amorphous SiO2 film surface with an areal OH density of 4.1/nm², reaction O-[C6H15Si]* + Hf(NMe2)4 → O-Hf(NMe2)3* + [C6H15Si]NMe2 (Hf(NMe2)4 = tetrakis(dimethylamido)hafnium) at a full inhibitor layer of butyl(dimethylamino)dimethylsilane (bound by SiMe2(nBu)(NMe2) + H* → SiC6H15* + C2H7N; 2.1 per nm²), 1.45 nm² cell, gas at 10 Pa / transition-state theory on optB88-vdW//r2SCAN+rVV10 (remark: not checked against measurements; from a constrained structure, not a true saddle; one patch of a glass that a learned potential made; the separated products may be too high; the slab has a lower form; the true top may be higher; with estimated vibrations) / log10 of the net rate per site in s⁻¹, ignoring competing reactions (150 °C): -16.7 / log10 of the net rate per site in s⁻¹, ignoring competing reactions (250 °C): -14.5 / log10 of the net rate per site in s⁻¹, ignoring competing reactions (350 °C): -13.0